CuCo₆Ta [#123], +1% axial strain in the [001] direction
functional: MACE-MPA-0 (machine-learned potential)
cell volume per atom: 11.8 Å³ per atom